Compound	Symmetry	System	Functional	Remark	Result
thermal ALD of CoAl on Al/Co-terminated CoAl(110) from Co(EtCp)2, then Al(CH3)3, then H2	-	doses: 10 Pa for 2 s then 100 Pa for 10 s then 100 Pa for 10 s, with 5 s purges	a mean-field microkinetic model on optB88-vdW//rev-vdW-DF2 (worse than guessing on published processes)	this model missed its lab check; the model has no sink for the precursor's carbon, so any that stays limits growth; self-limited growth, off the film's composition, with solid Al4C3 favoured	net Al growth per cycle (400 °C) 2.4 atoms/nm²; net Co growth per cycle (400 °C) 0.16 atoms/nm²
elementary step N2H4* + F* → NH2NH* + HF* on N/Ti-terminated TiN(100)	-	-	harmonic transition-state theory on rev-vdW-DF2	this method missed its lab check on barriers; freeing the products takes more than this barrier; only an estimate, as no saddle converged; a reactant or product has no intact minimum	log10 of the forward rate constant in s⁻¹ (200 °C, per site at unit coverages) 1.2; log10 of the forward rate constant in s⁻¹ (300 °C, per site at unit coverages) 3.3; log10 of the forward rate constant in s⁻¹ (400 °C, per site at unit coverages) 4.8
amorphous oxide with a metal composition of In:Ga:Zn = 3:1:2	-	Ga atom (bonded to 5 O; to 4 O without the defect; 3.86 Å from the defect) at interstitial H (charge -1; as a hydroxyl; nearest metals Ga at 2.4 Å, In at 2.6 Å, Zn at 2.7 Å, In at 2.7 Å and In at 2.9 Å)	r²SCAN	not checked against measurements; a learned potential made the glass; metals trap two of the electrons, and in HSE06 such forms are almost never as stable as charge +1; includes a lasting rearrangement of the glass; without the cell's charged background, about 0.2 eV higher per unit of positive charge; with the core hole its sign may differ	initial-state Ga 1s binding-energy shift (relative to its element's mean in the defect-free film) -0.28 eV; initial-state Ga 1s binding-energy shift (relative to the same atom without the defect) -0.06 eV
electron ionization of gaseous FeCl with loss of a neutral chlorine atom to leave Fe⁺ + 2e⁻	-	-	B2GP-PLYP-D3(BJ)//ωB97X-D3(BJ)	not checked against measurements; a ground state's spin is unsure	thermochemical threshold energy at 0 K 11.19 eV
NbBr5···SiH3N(CH3)2 reactant complex on the gas-phase ligand-exchange pathway to Nb(N(CH3)2)Br4 + SiH3Br	-	multiplicity: singlet	ωB97M-V//ωB97X-D3(BJ)	not checked against measurements	enthalpy at 298 K relative to the separated reactants -68.3 kJ/mol
a 3-atom Ir cluster on α-cristobalite SiO2(101) with 4.9 single silanols per nm²	-	unreacted with the surface	rev-vdW-DF2	the same calculation in r2SCAN+rVV10 missed its lab check; may include a change of the surface itself; rests on an intact structure that is metastable against reacting with the surface	energy of the heaped or upright form less the flat-lying form -0.32 eV
InGaZnO4 (amorphous, low density, 5.24 g/cm³)	-	In atom (neighbours O at 2.07, 2.09, 2.20, 2.22 and 2.32 Å; nearest metal Zn at 2.82 Å; 5.71 Å from the defect) at an O vacancy holding one H (charge 0; as H on metal; the missing O was bonded to 1 In, 1 Ga and 1 Zn; nearest metals Zn at 2.1 Å, Ga at 2.2 Å, In at 2.3 Å, Zn at 2.8 Å and In at 3.0 Å)	HSE06 on r²SCAN geometries	a learned potential made the glass; this form is never the stable one in HSE06	net s spin on the atom (in its PAW sphere) 0.002 electrons; net p spin on the atom (in its PAW sphere) 0.000 electrons; net d spin on the atom (in its PAW sphere) 0.000 electrons
the gas-phase dissociative ionization e⁻ + MgHEt → MgEt⁺ + H + 2 e⁻	-	-	PBE0-D3(BJ)//ωB97X-D3(BJ)	not checked against measurements	thermochemical threshold energy at 0 K 9.23 eV
initially bare Si0.5Ge0.5(100), with buckled dimers (p(2×2)), after adsorbing 4.9 HCl per nm²	-	removal of one surface atom as GeCl4(g), 1.23 nm² cell	RPBE//r²SCAN+rVV10	not checked against measurements; a rebuilt layer, which a real surface needn't reach; an upper bound; one random arrangement of the alloy	removal energy (at the easiest site found, with any ligands taken from the surface) 3.38 eV
8-formula-unit perovskite SrHfO3 cell containing 1 Ga in place of Hf and 1 H on interstitial sites	-	zero-stress geometry in P1, lowest-energy atomic arrangement found, axes chosen so that apc ≤ bpc ≤ cpc	PBEsol on r²SCAN+rVV10 geometries	not checked against measurements	mean Born effective charge of H along a 0.88 e; mean Born effective charge of H along b 0.32 e; mean Born effective charge of H along c 0.81 e
amorphous Ta2O5 with 4.7 OH per nm²	-	(cyclopentadienyl)tris(dimethylamido)hafnium adsorbed, 1.27 nm² cell	transition-state theory on optB88-vdW//r²SCAN+rVV10	not checked against measurements; one patch of a glass that a learned potential made; the slab has a lower form	Arrhenius activation energy of molecular desorption (250 °C) 1.88 eV; log10 of the rate constant of molecular desorption in s⁻¹ (150 °C) -0.4; log10 of the rate constant of molecular desorption in s⁻¹ (250 °C) 3.9; log10 of the rate constant of molecular desorption in s⁻¹ (350 °C) 6.8; log10 of the rate constant of molecular desorption in s⁻¹ (450 °C) 8.8
bare TiSi2 (C54) (001)	-	reaction Hacac → C5H7O2* + H* (by C-H scission, with further changes of bonds; Hacac = acetylacetone (enol)), lateral cell area: 1.57 nm²	optB88-vdW//r²SCAN+rVV10	not checked against measurements; other bonds change too; the slab has a lower form	reaction energy (from the separated reactants to the adsorbed products) -1.11 eV
bare monoclinic ZrO2(-111)	-	C atom (in C6H18N3Zr; bonded to 3 H and N; C-N 1.46 Å) of reacted Zr(NMe2)4 (split into C6H18N3Zr (on O and Zr) and C2H6N (on Zr)), coverage 0.75 per nm²	r²SCAN ΔSCF on r²SCAN+rVV10 geometries	not checked against measurements; other products may be lower	core-level C 1s binding-energy shift (relative to C bonded to 3 H and N in gaseous Zr(NMe2)4) -0.85 eV; initial-state part of the C 1s shift (relative to C bonded to 3 H and N in gaseous Zr(NMe2)4) 0.41 eV; final-state (screening) part of the C 1s shift (relative to C bonded to 3 H and N in gaseous Zr(NMe2)4) -1.26 eV
clean Mo(110)	-	ordered monolayer of the thiol C12H23F3S (R-SH → RS* + ½ H2, R = 12,12,12-trifluorododecyl), areal density 3.58 nm⁻², 1-molecule supercell	rev-vdW-DF2	this kind of calculation missed its lab check; such tilts were far too large	tilt of the tails from the surface normal 49 degrees
gaseous GeEt4	-	name: tetraethylgermane	B2GP-PLYP-D3(BJ)//ωB97X-D3(BJ)	not checked against measurements	vertical ionization energy 9.21 eV; adiabatic ionization energy 8.31 eV
polar orthorhombic (Pca21) ZrO2 with Ca on 3.12% of the cation sites and compensating vacancies on 1.56% of the O sites	-	clamped to the polar phase's (001) plane at -3% biaxial strain, in its own lowest orientation, one quasi-random Zr31CaO63 cell	r²SCAN	not checked against measurements	shortest edge of the pseudocubic cell 4.924 Å; middle edge of the pseudocubic cell 5.129 Å; longest edge of the pseudocubic cell 5.349 Å
ScAlGe	Cmcm	r2SCAN-relaxed structure, a < c < b	LAK + Boltzmann transport with a constant mean free path	the same calculation in r2SCAN missed its lab check; a component's sign depends on the scattering that is assumed	ordinary weak-field Hall coefficient at 295 K (negative if electron-like) (field along a) 2.49 ×10⁻¹⁰ m³/C; ordinary weak-field Hall coefficient at 295 K (negative if electron-like) (field along b) -0.387 ×10⁻¹⁰ m³/C; ordinary weak-field Hall coefficient at 295 K (negative if electron-like) (field along c) 9.12 ×10⁻¹⁰ m³/C; ordinary weak-field Hall coefficient at 295 K (negative if electron-like) (averaged over directions) 3.74 ×10⁻¹⁰ m³/C
AlN, layered hexagonal, buckling suppressed by constraint, cation-site dopants Mg (8.33%) and Ti (8.33%)	-	no applied stress, one SQS realization with cell contents Al40Mg4Ti4N48	r²SCAN+rVV10	-	effective coordination number of N 4.7; mean bond length of N 1.960 Å
monoclinic HfO2	P2_1/c	Nb–vacancy complex (Nb(Hf)–v(O)), O site in a shell of 4 Hf, mean radius 2.20 Å, charge states +1 and 0 with net moments of 0 μB and 1 μB respectively	HISS	such barriers missed their lab check, and real ones can be far lower	classical capture barrier from the configuration-coordinate curves (electron capture at charge +1) 0.55 eV; Marcus capture barrier (electron capture at charge +1) 0.52 eV
2×2 Ga adatom structure of clean GaN(000-1)	-	reaction Al(CH3)3(g) → Al(CH3)2* + CH3* (dissociative adsorption; Al(CH3)2 goes to the N rest atom and CH3 to the Ga adatom) at an adatom and the nearest rest atom (bare Ga and bare N), 1.05 nm² slab cell	HSE06-D3(BJ)//r²SCAN+rVV10	not checked against measurements	adsorption energy before reaction (negative if bound) -3.17 eV; reaction energy (from the separated reactants to the product) -4.20 eV
Mg-doped polar orthorhombic ZrO2 (Pca2₁) with Mg on 3.12% of cation sites and charge-compensating vacancies on 1.56% of O sites	-	(111) film, +2% biaxial strain, Zr31MgO63 SQS cell, homogeneous polarization switching with polar and spacer layers interchanged	LDA	not checked against measurements	switching barrier 29.0 meV per formula unit; energy of the reversed state relative to the start, with the dopants left in place 15.5 meV per formula unit; spontaneous polarization (half the charge switched along c) 46.8 μC/cm²
wurtzite Al0.67Sc0.33N with Mg on 2.08% of the cation sites and O on 2.08% of the anion sites	-	stress-free, one quasi-random Al31Sc16MgN47O cell, single domain	r²SCAN+rVV10	not checked against measurements	piezoelectric constant e33 2.65 C/m²; piezoelectric constant e31 -0.78 C/m²; piezoelectric constant e15 -0.24 C/m²; piezoelectric constant e31,f of a clamped film -2.57 C/m²
gaseous BF2(thf)	-	name: difluoro(tetrahydrofuran)boron	ωB97M-V//ωB97X-D3(BJ)	not checked against measurements	adiabatic ionization energy 4.45 eV
aqueous conversion of [Ti(HPO4)(OH)3(H2O)2]⁻ (octahedral, singlet, ligand bound by 1 phosphoryl O, protonated at phosphoryl O) to [Ti(HPO4)(OH)3(H2O)]⁻ (octahedral, singlet, ligand bound by 2 phosphoryl O, protonated at phosphoryl O)	-	balanced by liquid water; ligand, in any protonation state: phosphate	ωB97M-V/SMD//B3LYP-D4 with 12 explicit outer waters and a learned potential's vibrations	not checked against measurements; unsure by about 10 kJ/mol	standard Gibbs energy change at 25 °C 13.0 kJ/mol
beta-Ga2O3	C2/m	As on O's site, charge +2, spin 1/2, on the O site with 3 Ga at a mean 1.91 Å, about C1 symmetry, nucleus: O with 1 As at 1.83 Å and 2 Ga at 1.93 to 2.13 Å, 1.83 Å from the atom with the most spin	HSE06	this charge is never the stable one	principal ¹⁷O hyperfine value (smallest in size) 2.33 MHz; principal ¹⁷O hyperfine value (middle in size) 5.33 MHz; principal ¹⁷O hyperfine value (largest in size) -25.8 MHz; core-polarization part of the isotropic ¹⁷O hyperfine coupling 6.67 MHz
gas-phase dissociative electron attachment e⁻ + AsHEt → AsEt⁻ + H	-	-	PBE0-D3(BJ)//ωB97X-D3(BJ)	not checked against measurements	thermochemical threshold energy at 0 K 2.09 eV
SiH3SiHSiH3 adsorbed on Si-terminated tetragonal WSi2(112)	-	-	rev-vdW-DF2	-	shortest bond from adsorbate Si to surface Si 2.35 Å; Si-H bond length within the adsorbate 1.50 Å; Si-Si bond length within the adsorbate 2.35 Å
amorphous Si2N2O with 1.7 NH2, 3.4 OH and 3.4 NH per nm²	-	etch step (*NH)(*O)SiF2 + HCl(g) → (*O)SiClF2···*NH2 (HCl adding across the Si-N back bond; once the site has reacted with 1 HF), at the Si that starts bonded to F at 1.58, F at 1.60, O at 1.62 and N at 1.68 Å, 1.18 nm² cell	r²SCAN+rVV10	one patch of a glass that a learned potential made; one site of one small amorphous model; other bonds change too; the saddle covers only a later part of the step; the surface is metastable, as it has a lower form	change in the cell's outward dipole (at the transition state, from the surface before the step) -0.73 e Å; Hirshfeld charge of the reacting Si atom (at the transition state) 0.54 e; Hirshfeld charge of the reacting N atom (at the transition state) -0.31 e; Hirshfeld charge of the reacting Cl atom (at the transition state) -0.38 e; Hirshfeld charge of the reacting H atom (at the transition state) 0.09 e
hydroxylated α-Al2O3(0001) surface with 15.3 bridging OH groups per nm²	-	Al atom (bonded to F and 2 C, and to O of the surface) of intact adsorbed AlMe2F, coverage = 0.73/nm2	r²SCAN+rVV10	-	bond length Al-F 1.72 Å; bond length Al-C 1.97 Å; bond length Al-O (to the surface) 1.89 Å; height above the adsorbate-free surface's top heavy atom 2.0 Å
4H-SiC	-	O–O complex (O(C)–O(i)), 4H polytype, charge +2, on the C site with 4 Si at 1.88 to 1.90 Å, atom: O with 1 C at 1.46 Å and 1 Si at 1.60 Å, part of the defect	r²SCAN	-	Bader charge of O (ground state) -1.43 e
amorphous oxide with a metal composition of In:Ga:Zn = 5:1:6	-	O atom (bonded to 1 In and 2 Zn; 2.84 Å from the defect) at an O vacancy holding one H (charge -1; as H on metal; the missing O was bonded to 1 In and 3 Zn; nearest metals Zn at 1.6 Å, Zn at 1.8 Å, In at 2.0 Å, Zn at 2.2 Å and Zn at 3.1 Å)	r²SCAN	such values missed their lab check; a learned potential made the glass; it may ionize in a larger cell; metals trap two of the electrons, and in HSE06 such forms are almost never as stable as charge +1	quadrupole coupling C_Q of ¹⁷O -3.37 MHz; field-gradient asymmetry η 0.83
the gas-phase ion-pair formation e⁻ + Htriaz → CH3CHNNNHCH(CH3)2⁺ + CH3⁻ + e⁻	-	parent molecule: 1,3-diisopropyltriazene	r²SCAN-D4//ωB97X-D3(BJ)	not checked against measurements	thermochemical threshold energy at 0 K 9.03 eV